First-principles data

Task: estimate the LDA result for Cu4BrCl3 [P-43m, #215].
Answer: average electron effective mass 0.23 m0